1. Ru(0001)-(2×2) with 0.25 ML of O in hcp sites, surface Ru atom (bonded to 9 Ru, and to O of the adsorbate; 1.2 Å below the adsorbate-free surface's top heavy atom) beside intact adsorbed H2O, surface coverage 0.99 nm⁻²: r²SCAN+rVV10 Ru-Ru bond length (min) 2.57 Å, upper end of the Ru–Ru bond-length range 2.72 Å, Ru(surface)-O(adsorbate) bond distance 2.24 Å